{"compound": "a shorted capacitor of polar (Pca21) Hf0.5Zr0.5O2 (001) between Mo(110) electrodes", "system": "8 cation planes thick, ordered alloy, bcc Mo strained to fit the film, abrupt single-domain model, polarization counted from cubic fluorite, with 1 O removed for each outermost cation at its top interface, polarized toward the top interface", "method": "LDA on r2SCAN+rVV10 geometries", "remark": "the same calculation in HSE06 missed its lab check", "Φ_n (P pointing away from the interface) [eV]": 1.16, "conduction-band offset from the electrode Fermi level (P toward the interface) [eV]": 0.33, "hole Schottky barrier height with polarization pointing away from the interface [eV]": 2.79, "Φ_p (P pointing toward the interface) [eV]": 3.63}
{"compound": "gas-phase electron-impact dissociative ionization Mo(CF₃)Cl₅ + e⁻ → Cl⁺ + Mo(CF₃)Cl₄ + 2e⁻", "method": "PBE0-D3(BJ)//ωB97X-D3(BJ)", "remark": "not checked against measurements", "minimum energy thermochemically required for the reaction at 0 K [eV]": 14.42}
{"compound": "Cl* on clean β-Si₃N₄(101̄0)", "system": "coverage 0.76 per nm²", "method": "HSE06-D3//r2SCAN+rVV10", "remark": "not checked against measurements", "E_slab+ads − E_slab − E_ads,free [eV]": -4.40, "E_ads (vs. ½ Cl₂) [eV]": -3.09}
{"compound": "a-InGaZnO (In:Ga:Zn = 10:1:1)", "system": "O atom (bonded to 2 In and 1 Ga; 2.28 Å from the defect) at interstitial H (charge +1; as a hydroxyl; nearest metals In at 2.5 Å, In at 2.7 Å, Ga at 2.7 Å, In at 2.8 Å and In at 2.9 Å)", "method": "r2SCAN meta-GGA", "remark": "such values missed their lab check; a learned potential made the glass; includes a lasting rearrangement of the glass", "¹⁷O QCC (C_Q) [MHz]": 4.95, "asymmetry parameter η of the electric field gradient tensor": 0.23}
{"compound": "the gas-phase ligand exchange BCl3 + AlH(CH3)2 → BHCl2 + Al(CH3)2Cl", "method": "r2SCAN-D4//ωB97X-D3(BJ)", "remark": "not checked against measurements", "singlet TS enthalpy at 298 K with respect to the isolated reactants (step 2 of 2) [kJ/mol]": -115.9}
{"compound": "a-InGaZnO (In:Ga:Zn = 3:1:1)", "system": "In atom (bonded to 6 O; to 5 O without the defect; 2.62 Å from the defect) at interstitial H (charge -1; as a hydroxyl; nearest metals In at 2.6 Å, In at 2.6 Å, In at 3.2 Å, Ga at 3.3 Å and Zn at 3.7 Å)", "method": "HSE06 on r2SCAN geometries", "remark": "such values missed their lab check, which had only other elements; a learned potential made the glass; metals trap two of the electrons, and in HSE06 such forms are almost never as stable as charge +1", "¹¹⁵In quadrupolar coupling constant C_Q [MHz]": -285}
{"compound": "Ru self-adatom on hcp Ru(0001)", "system": "in a larger cell of 150 sites, ideal cut", "method": "DFT (PBEsol)", "remark": "not checked against measurements", "E_f (relative to bulk) [eV]": 1.57}
{"compound": "Mg-substituted ZnO in the zinc blende structure, with a Mg cation site fraction of 33.3%", "system": "stress-free, one quasi-random Zn32Mg16O48 cell", "method": "HSE06 on r2SCAN+rVV10 geometries", "remark": "not checked against measurements", "ΔE vs. wurtzite (B4) [meV per formula unit]": 33.6}
{"compound": "(321) twin boundary in C11b WSi₂", "method": "r2SCAN meta-GGA", "remark": "not checked against measurements", "grain-boundary energy γ_GB [J/m2]": 1.558, "excess volume per unit area [Å]": 0.26}
{"compound": "amorphous form of InGaZnO₄", "system": "O atom (neighbours Ga at 1.86 Å (which has 4 O), Ga at 1.88 Å (4 O), In at 2.20 Å (5 O); 2.41 Å from the defect) at an O vacancy (charge +2; the missing O was bonded to 2 Ga and 1 Zn; nearest metals Ga at 1.6 Å, Zn at 1.9 Å, Zn at 2.5 Å, Ga at 2.8 Å and Zn at 3.1 Å)", "method": "LAK with a full core hole on r2SCAN geometries", "remark": "such values missed their lab check; a learned potential made the glass; includes a lasting rearrangement of the glass", "change in oxygen K-edge X-ray absorption onset energy from that of the same atom without the defect [eV]": 1.01, "O K-edge XAS centroid shift vs. the same atom in the defect-free structure [eV]": 0.33}
{"compound": "gas-phase silyl group transfer between Ti(CH₃)Cl₃ and Si₂H₆ producing Ti(SiH₃)Cl₃ and SiH₃CH₃", "method": "ωB97M-V//ωB97X-D3(BJ)", "remark": "not checked against measurements; a lower saddle may exist", "298 K activation enthalpy for the singlet channel measured from the separated-reactant asymptote [kJ/mol]": 152.1}
{"compound": "hydroxylated m-HfO₂(001) (7.6 bridging OH nm⁻²) after exchange of 7.6 OH nm⁻² for F", "system": "removal of one surface atom as HfF4(g), 1.05 nm² cell", "method": "HSE06//r2SCAN+rVV10", "remark": "not checked against measurements; an upper bound", "minimum removal energy over the sites sampled, any ligands coming from the surface [eV]": 5.38}
{"compound": "H-covered 4H-SiC(0001) with bilayer steps", "system": "reaction SiH3(g) + H* → SiH4(g) (abstraction by a radical) at a surface C atom at a step's edge, 2.62 nm² cell", "method": "rev-vdW-DF2//r2SCAN+rVV10", "remark": "r2SCAN+rVV10 missed its lab check on barriers; a barrierless path may exist", "transition-state energy relative to the adsorbed state [eV]": 0.60, "energy of the transition state above the separated reactants [eV]": 0.36, "activation energy of the reverse reaction starting from the adsorbed products [eV]": 0.16, "energetic span of the reaction path, desorption included (largest rise from any state to a later one) [eV]": 0.66}
{"compound": "F loss from SiHF⁺ to give SiH⁺ in the gas phase", "method": "ωB97M-V//ωB97X-D3(BJ)", "remark": "not checked against measurements", "dissociation energy D_0 [eV]": 4.50}
{"compound": "reaction NbCp(CO)2* → NbCp(CO)* + CO* on Si-terminated NbSi2(10-12)", "method": "RPBE//rev-vdW-DF2", "remark": "this method puts whole depositions too far uphill; the surface itself rearranges", "ΔE of reaction with adsorbates at infinite separation [eV]": -0.46}
{"compound": "gas-phase dissociative ionization e⁻ + AsH2(OMe) → AsH2 + OCH3⁺ (rearranged) + 2 e⁻", "method": "CCSD(T)//ωB97X-D3(BJ)", "remark": "not checked against measurements", "minimum energy thermochemically required for the reaction at 0 K [eV]": 10.01}
{"compound": "clean RuAl(110) slab", "system": "C atom (in CH3Zn; bonded to 3 H and Zn) of reacted ZnMe2 (split into CH3Zn (on Ru) and CH3 (on Al and Ru)), coverage 1.00 per nm²", "method": "PBEsol ΔSCF on r2SCAN+rVV10 geometries", "remark": "not checked against measurements; other products may be lower", "core-level C 1s binding-energy shift (relative to C bonded to 3 H and Zn in gaseous ZnMe2, after adding the adsorbate-free surface's work function) [eV]": -1.81}
{"compound": "wurtzite AlN co-doped with Ca (4.17% of cation sites) and Ta (2.08% of cation sites)", "system": "stress-free, one quasi-random Al45Ca2TaN48 cell, lowest unconstrained path found for polarization reversal in 48 formula units", "method": "DFT (PBEsol)", "remark": "not checked against measurements", "switching barrier E_b [meV per formula unit]": 84.2}
{"compound": "amorphous SiO2 with 4.1 OH per nm²", "system": "reaction Ru(tmm)(CO)3 → Ru(tmm)(CO)2* + CO (Ru(tmm)(CO)3 = tricarbonyl(trimethylenemethane)ruthenium) at a full inhibitor layer of butyl(dimethylamino)dimethylsilane (bound by SiMe2(nBu)(NMe2) + H* → SiC6H15* + C2H7N; 2.1 per nm²), less one molecule per cell,, 1.45 nm² cell", "method": "optB88-vdW//r2SCAN+rVV10", "remark": "not checked against measurements; one patch of a glass that a learned potential made; the slab has a lower form", "saddle-point energy relative to the isolated reactants [eV]": 0.83, "ΔE‡ (from the adsorbed state) [eV]": 1.71, "E_TS(inhibited) − E_TS(uninhibited), each at its best site [eV]": 0.13, "reaction energy with the products still adsorbed, referenced to the separated reactants [eV]": 0.60, "overall reaction energy, separated reactants to separated products [eV]": 0.85}
{"compound": "CoSi₂ (fluorite, C1), Σ11 (113)[11̄0] symmetric tilt GB, Ta on Si site", "system": "one solute atom per 0.94 nm²", "method": "RPBE", "remark": "not checked against measurements; the fracture surfaces are metastable", "free-surface minus interface segregation energy per solute atom (Rice-Wang, negative = embrittling), with the most stable site on either fracture surface [eV]": 0.09}
{"compound": "anatase titania", "system": "substitutional N impurity at the O site (NO)", "method": "G₀W₀@r2SCAN + r2SCAN relaxation energies", "remark": "an unsure finite-size correction; the host's gap is unsure; not converged with the cell's size; not checked against measurements", "E(+5/+4) - E_VBM [eV]": 1.57}
{"compound": "rhodium metal (Rh)", "space_group": "Fm3̄m, No. 225", "system": "in tension along [210], other stresses relaxed", "method": "DFT (PBEsol)", "σ_true at 1% tensile strain [GPa]": 4.00, "σ_true at 2.5% tensile strain [GPa]": 9.43, "σ_true at 5% tensile strain [GPa]": 16.9, "σ_true at 7.5% tensile strain [GPa]": 22.0, "σ_true at 8.8% tensile strain [GPa]": 23.4, "σ_true at 10% tensile strain [GPa]": 24.1}
{"compound": "gas-phase dissociation Ge(NMe2)2 → Ge(NMe2) + NMe2", "method": "r2SCAN-D4//ωB97X-D3(BJ)", "remark": "not checked against measurements", "D_0 [eV]": 2.68}
{"compound": "the aqueous cleavage of the Si-Si bond of Si(SiH3)(OH)2-SiH3 (a cluster model of silicon) by HO2⁻ (keeping its O-O bond)", "system": "3 further explicit waters, etchant at 1 mol/L, associative path", "method": "r2SCAN-D4/SMD//B3LYP-D4", "remark": "this method missed its lab check; the change with temperature is unreliable", "decadic logarithm of the Eyring–Polanyi rate per bond in s⁻¹ at 80 °C with etchant at 1 mol dm⁻³": 7.3}
{"compound": "amorphous Al2O3 with 7.2 OH per nm²", "system": "reaction Mo(CO)6 → Mo(CO)5* + CO at a full inhibitor layer of 1,2,4-triazole (bound by triazole + OH* → C2H2N3* + H2O; 2.7 per nm²), 1.11 nm² cell", "method": "rev-vdW-DF2//r2SCAN+rVV10", "remark": "not checked against measurements; one patch of a glass that a learned potential made; the slab has a lower form", "saddle-point energy relative to the isolated reactants [eV]": 0.90, "ΔE‡ (from the adsorbed state) [eV]": 1.54, "reaction energy with the products still adsorbed, referenced to the separated reactants [eV]": 0.51, "overall reaction energy, separated reactants to separated products [eV]": 0.77}
{"compound": "hydrogen interstitial (H_i) in a-In-Ga-Zn-O with In:Ga:Zn = 2:1:3", "system": "mean over sites", "method": "HSE06 (relaxed in HSE06) + transition-state theory with r2SCAN prefactors", "remark": "a learned potential made the glass; not checked against measurements; in r2SCAN it would probably ionise first at some sites", "log10 of the hop rate (s⁻¹) for the lowest-barrier H jump between metal atoms, charge state -1, 100 °C": 3.0, "log10 of the hop rate (s⁻¹) for the lowest-barrier H jump between metal atoms, charge state -1, 250 °C": 6.0, "log10 of the hop rate (s⁻¹) for the lowest-barrier H jump between metal atoms, charge state -1, 400 °C": 7.6}
{"compound": "the reaction Ir(acac)(CO)* → Ir(acac)* + CO* on Al/Ir-terminated IrAl(110)", "system": "acac: acetylacetonate", "method": "RPBE//rev-vdW-DF2", "remark": "the barrier may be far too high, as the path may not begin at the reactant's lowest pose; the top lies below the separated reactants or products", "E_TS − E_IS, with the adsorbed reactant as initial state [eV]": -0.19}
{"compound": "bare Cu(111) slab", "system": "reaction HfCl4 → HfCl3* + Cl* at a full inhibitor layer of trichloro(propyl)silane (bound by Si(nPr)Cl3 → SiC3H7Cl2* + Cl*; 2.0 per nm²), less one molecule per cell,, 1.48 nm² cell", "method": "r2SCAN+rVV10", "transition-state Bader charge of the reacting Cu atom [e]": 0.02, "transition-state Bader charge of the reacting Hf atom [e]": 2.20, "transition-state Bader charge of the reacting Cl atom [e]": -0.58}
{"compound": "polar Pca2₁ phase of ZrO₂ with 6.25 cat.% Al and compensating vacancies on 1.56% of O sites", "system": "(111) film at -1% biaxial strain, one quasi-random Zr30Al2O63 cell, uniform polarization reversal with oxygen crossing the cation planes, through Pbcm", "method": "r2SCAN+rVV10", "remark": "the polar phase is strongly distorted", "average displacement of the anions with respect to the cations [Å]": 0.778, "average dynamical charge per anion along the switching path [e]": -2.01}
{"compound": "a-InGaZnO (In:Ga:Zn = 1:2:1)", "system": "O atom (bonded to 1 In and 2 Ga; to 1 In and 3 Ga without the defect; 3.90 Å from the defect) at an O vacancy (charge +2; the missing O was bonded to 1 In and 2 Ga; nearest metals In at 1.8 Å, Ga at 1.9 Å, Ga at 2.2 Å, Ga at 3.5 Å and Zn at 3.7 Å)", "method": "LAK on r2SCAN geometries", "remark": "such values missed their lab check; a learned potential made the glass; includes a lasting rearrangement of the glass", "¹⁷O QCC (C_Q) [MHz]": 5.28}
{"compound": "conversion of adsorbed cyclic CCCHCHCH into adsorbed CHCHCHCC on Al₃Ta(110) with Al termination", "method": "harmonic transition-state theory on rev-vdW-DF2", "remark": "this method missed its lab check on barriers", "log₁₀ of the forward rate constant k_f (s⁻¹) at 200 °C": -1.7, "log₁₀ of the forward rate constant k_f (s⁻¹) at 300 °C": 0.9, "log₁₀ of the forward rate constant k_f (s⁻¹) at 400 °C": 2.8, "log10(k_rev/s⁻¹) at 300 °C": 2.2}
{"compound": "Al₁₀V", "space_group": "Fd3̄m, No. 227", "method": "r2SCAN+rVV10//rev-vdW-DF2", "E_form [eV/atom]": -0.10}